Calculated properties

Calculations on GeSi4C5 (I-4) with HSE06@PBE yield a calculated band gap of 2.36 eV.
Calculations on ordered Hf0.25Zr0.25Ti0.5Se2 (C222) ((010) plane strained biaxially by -2.25%, remaining dimensions unchanged) with r²SCAN yield a calculated band gap of 0.00 eV.
Calculations on ordered Co2Ge0.5Si0.5 (P-6m2) (6 GPa) with GGA-PBE yield a calculated band gap of 0.00 eV.
Calculations on SiSn (P63mc) with HSE06@PBE yield a calculated band gap of 0.61 eV.
With vdW-DF-C09, we obtain for sodium oxide (Pn-3m) (lattice parameters set to Ag2O values) a calculated band gap of 0.83 eV.
Calculations on SnTiSi2O8 (C2) (lattice parameters set to SnSi2GeO8 values) with GGA-PBEsol yield a calculated band gap of 3.54 eV.
With HSE06@PBE, we obtain for Al5GaP6 (Cm) a calculated band gap of 2.28 eV.
Calculations on InHgO (Cmme) with r²SCAN yield a calculated band gap of 0.00 eV.
Calculations on ReBeN2 (P63/mmc) with WC yield a calculated band gap of 0.00 eV.
Calculations on VCa2N3 (C2/c) (2 GPa) with B3LYP yield a calculated band gap of 3.20 eV.
Calculations on NaCu7O4 (C2/m) (+1.5% shear strain between [010] and [001]) with GGA-PBE yield a calculated band gap of 0.77 eV.
Calculations on ScInN2 (R-3m) with PW91 yield a calculated band gap of 1.89 eV.